According to DFT (PBEsol), W4ReMo3Sn4 (space group Amm2) has a ΔE_f of 0.02 eV/atom.

At the RPA@r²SCAN level, cubic intermetallic HfVIr6 (space group Fm-3m, #225) shows a ΔE_f of -0.67 eV/atom.

At the r2SCAN meta-GGA level, RuNi2Ga (space group P4/mmm) (remark: doubtful) shows a ΔE_f of -0.13 eV/atom.

At the DFT-LDA level, orthorhombic potassium sodium tantalum oxide KNaTa2O6 (space group Amm2, #38) (remark: doubtful: it includes the strain energy of another functional's geometry) shows a ΔE_f of -2.99 eV/atom.

According to MACE-MPA-0 (machine-learned potential), tetragonal Ga8As7Sb (space group I-42m, #121) has a ΔE_f of -0.32 eV/atom.

At the DFT (PBEsol) level, orthorhombic Cd2Sn2STe3 (space group Pmmm, #47) shows a ΔE_f of -0.31 eV/atom.

According to r2SCAN meta-GGA, tetragonal intermetallic MnCoAl (space group I4mm, #107) (remark: doubtful: it relaxed to a cell whose proportions differ from the given one's by over 8%) has a ΔE_f of -0.38 eV/atom.

According to r2SCAN meta-GGA, orthorhombic cadmium tin magnesium oxide Cd2SnMgO4 (space group Imm2, #44) has a ΔE_f of -1.41 eV/atom.

According to SevenNet-0 (machine-learned potential), orthorhombic zinc mercury selenide Zn3HgSe4 (space group Fmm2, #42) (ordered Amm2 structure) has a ΔE_f of -0.58 eV/atom.

According to DFT (PBEsol), Li2MgF4 (space group Cmmm) has a ΔE_f of -3.15 eV/atom.

At the r²SCAN+rVV10 level, orthorhombic intermetallic Ta5WRu6 (space group Immm, #71) shows a ΔE_f of -0.37 eV/atom.

At the HSE06 hybrid DFT level, orthorhombic intermetallic Ru5Ni (space group Cmmm, #65) (remark: doubtful: it includes the strain energy of another functional's geometry) shows a ΔE_f of 0.19 eV/atom.

At the DFT (PBEsol) level, Rh2NiSe6 (space group C2/m) shows a ΔE_f of -0.40 eV/atom.

At the r2SCAN meta-GGA level, tetragonal intermetallic CaSc2Ni (space group P4/mmm, #123) shows a ΔE_f of -0.12 eV/atom.

At the DFT (PBEsol) level, cubic intermetallic TiIn7 (space group Fm-3m, #225) shows a ΔE_f of 0.04 eV/atom.

According to DFT-LDA, tetragonal divanadium phosphide (space group I4/mcm, #140) (remark: doubtful: it includes the strain energy of another functional's geometry) has a ΔE_f of -0.75 eV/atom.